| formula | space group | case | method | remark | result |
|---|---|---|---|---|---|
| Mg3Zn2O5 | C2/m | - | r2SCAN | - | V/N 9 Å³/atom |
| CsBeBr₃ | C2/m | - | r2SCAN | - | highest phonon frequency at q = 0 for the cell used in the calculation 533.4 cm^-1 |
| GdCuO₂ | P6₃/mmc | -1% biaxial strain in the (0001) plane | LDA+U | - | maximum local spin moment 6.853 Bohr magnetons |
| BaPdZn₂ | R-3m | - | optB88-vdW | - | elastic stiffness constant C13 31.05 GPa; elastic stiffness constant C33 85.63 GPa; elastic stiffness constant C44 15.57 GPa; VRH Poisson's ratio 0.340; longitudinal wave speed c_L in a polycrystal 3.621 km s⁻¹; polycrystalline shear wave velocity 1.785 km s⁻¹ |
| Zr3Ti3Sn2P | P-62m | - | PET-OMat-S (machine-learned potential) | - | softest optical mode frequency at q = 0 (negative if unstable) 113.5 cm^-1 |
| Hf₂PdNi₃Al₂ | P-4m2 | - | r2SCAN+rVV10 | - | DOS within ~0.2 eV of E_F 0.639 states/eV per atom |
| lanthanum yttrium oxide (LaYO₃) | P3m1 | -1.5% biaxial strain in the (0001) plane | BLYP | - | calculated minimum direct band gap 4.536 eV |
| BaPdCuAl | R3m | - | rMS-RPBEl | - | DOS within ~0.2 eV of E_F 0.556 states/eV per atom; average v_F 5.363 10⁵ m/s |
| Hf2ZnIn | P4/mmm | - | PET-MAD-S 1.6 (machine-learned potential) | - | softest optical mode frequency at q = 0 (negative if unstable) 83.26 cm^-1 |
| AgSnGaF₆ | P3 | +1.5% biaxial strain in the (0001) plane | r2SCAN | - | V/N 14 Å³/atom |
| InB₂P₂Sb | P3m1 | - | BEEF-vdW | - | elastic stiffness constant C33 217.8 GPa; elastic stiffness constant C44 51.44 GPa; VRH Poisson's ratio 0.243; H_V (empirical estimate) 7.762 GPa; longitudinal wave speed c_L in a polycrystal 5.656 km s⁻¹; polycrystalline shear wave velocity 3.296 km s⁻¹ |
| Pd₄Pt | Fmmm | - | PBEsol | - | DOS within ~0.4 eV of E_F 1.684 states/eV per atom; highest phonon frequency at q = 0 for the cell used in the calculation 225.0 cm^-1 |
| lithium aluminum disulfide (LiAlS₂) | P3m1 | - | PBEsol | - | softest optical mode frequency at q = 0 (negative if unstable) 154.0 cm^-1; average ε_∞ 5.330; directionally averaged lattice thermal conductivity κ_L at 300 K 8.626 W/m-K; lattice contribution to the thermal conductivity normal to the c axis at 300 K 10.42 W/m-K; lattice thermal conductivity κ_L along c at 300 K 5.046 W/m-K; orientation-averaged phonon thermal conductivity at 300 K for isotopically pure material 8.676 W/m-K |
| Cd₄SSeTe₂ | R3m | -0.5% biaxial strain in the (0001) plane | PBEsol | - | E(ε) − E(0) 0.371 meV per atom; average of the two in-plane principal stresses (tension taken as positive) -0.391 GPa |
| Y₂VIr₃ | R-3m | - | HSE06 | - | E_f -0.9 eV per atom |
| HfV₃S₆ | R-3 | - | r2SCAN | doubtful | electron effective mass m* 1.66 mₑ |